## Pb2Al3MnY3 in P-62m
MACE-MPA-0 (machine-learned potential) results
G_Hill: 38.76 GPa
E_VRH: 97.94 GPa
elastic stiffness coefficient c11: 104.0 GPa
elastic stiffness coefficient c12: 52.42 GPa
elastic stiffness coefficient c13: 44.41 GPa
elastic stiffness coefficient c33: 132.1 GPa

## SnSi5Ge6 in P3m1
PET-OMat-S (machine-learned potential) results
G_Hill: 44.17 GPa
E_VRH: 108.1 GPa
elastic stiffness coefficient c11: 124.8 GPa
elastic stiffness coefficient c12: 38.90 GPa
elastic stiffness coefficient c13: 26.72 GPa
elastic stiffness coefficient c33: 152.3 GPa

## ordered Mg0.5Cd0.5BeTe2 in P3m1
N12 results
G_Hill: 18.38 GPa
E_VRH: 47.98 GPa
elastic stiffness coefficient c11: 65.77 GPa
elastic stiffness coefficient c12: 24.72 GPa
elastic stiffness coefficient c13: 23.74 GPa

## Ni3SrO4 in Pm-3n
CHGNet 0.3.0 (machine-learned potential) results
G_Hill: 51.04 GPa
E_VRH: 136.0 GPa
elastic stiffness coefficient c11: 218.0 GPa
elastic stiffness coefficient c12: 93.96 GPa
elastic stiffness coefficient c44: 44.79 GPa
Hill-averaged Poisson ratio: 0.333

## SnZn2Se4 in I-4
MACE-MPA-0 (machine-learned potential) results
G_Hill: 19.58 GPa
E_VRH: 49.30 GPa
elastic stiffness coefficient c11: 48.38 GPa
elastic stiffness coefficient c12: 26.98 GPa
elastic stiffness coefficient c13: 25.69 GPa
elastic stiffness coefficient c33: 53.05 GPa

## Hf3Zr2SSe9 in P3m1
PET-OMat-S+D3(BJ) (machine-learned potential) results
G_Hill: 28.29 GPa
E_VRH: 68.74 GPa
elastic stiffness coefficient c11: 118.6 GPa
elastic stiffness coefficient c12: 26.56 GPa
elastic stiffness coefficient c13: 12.85 GPa
elastic stiffness coefficient c33: 52.14 GPa

## SeO2 in Fm-3m
MACE-MPA-0+D3(BJ) (machine-learned potential) results
G_Hill: 33.16 GPa
E_VRH: 92.60 GPa
energy relative to the P1 phase: 665.1 meV atom⁻¹
Hill-averaged Poisson ratio: 0.396
isotropic aggregate V_P: 5.961 km s⁻¹
speed of sound (shear waves, polycrystal): 2.469 km s⁻¹

## ordered CdS0.25Se0.5Te0.25 in I-42m
PET-MAD-S 1.6 (machine-learned potential) results
G_Hill: 14.53 GPa
E_VRH: 39.53 GPa
elastic stiffness coefficient c11: 58.18 GPa
elastic stiffness coefficient c12: 41.55 GPa
elastic stiffness coefficient c13: 41.70 GPa
elastic stiffness coefficient c33: 58.30 GPa

## RaP2O6 in P-31m, cell parameters taken from RaAs2O6
DFT-PBEsol results
G_Hill: 56.75 GPa
E_VRH: 133.3 GPa
elastic stiffness coefficient c11: 195.2 GPa
elastic stiffness coefficient c12: 31.46 GPa
elastic stiffness coefficient c13: 11.91 GPa

## InSbS3 in P3m1
MACE-MPA-0+D3(BJ) (machine-learned potential) results
G_Hill: 14.41 GPa
E_VRH: 38.17 GPa
elastic stiffness coefficient c11: 81.34 GPa
elastic stiffness coefficient c12: 44.59 GPa
elastic stiffness coefficient c13: 19.65 GPa
elastic stiffness coefficient c33: 36.29 GPa

## Rb2Hg3Ti2S8 in P-1
PET-MAD-S 1.6 (machine-learned potential) results
G_Hill: 5.55 GPa
E_VRH: 14.99 GPa
Hill-averaged Poisson ratio: 0.350
isotropic aggregate V_P: 2.328 km s⁻¹
speed of sound (shear waves, polycrystal): 1.119 km s⁻¹
θ_D from the mean sound velocity: 123.2 K

## chalcopyrite-type CuPN2
PET-OMAD-S (machine-learned potential) results
G_Hill: 97.52 GPa
E_VRH: 254.7 GPa
elastic stiffness coefficient c11: 299.8 GPa
elastic stiffness coefficient c12: 165.7 GPa
elastic stiffness coefficient c13: 175.2 GPa
elastic stiffness coefficient c33: 338.9 GPa